## intermediate formed during In–N scission of the InN model cluster InCl2(H2O)-NHIn(OH)2(H2O) by aqueous HCl, 3 further explicit waters, etchant at 1 mol/L, its parts already together, a path on which the metal first binds the new group; at this point: with the bond whole and a new group other than water on the metal
ωB97M-V/SMD//B3LYP-D4 results
Wiberg bond order between the central In and the leaving N: 0.41
IAO charge on the central In atom: 1.20 e
intrinsic atomic orbital (IAO) charge of the departing nitrogen: -1.00 e

## intermediate formed during In–N scission of the InN model cluster In(NH2)2(NH3)-NHIn(NH2)2(NH3) by aqueous HCl, 3 further explicit waters, etchant at 1 mol/L, its parts already together, a path on which the metal first binds the new group; at this point: with the bond whole and a new group other than water on the metal
ωB97M-V/SMD//B3LYP-D4 results
Wiberg bond order between the central In and the leaving N: 0.42
IAO charge on the central In atom: 1.38 e
intrinsic atomic orbital (IAO) charge of the departing nitrogen: -1.01 e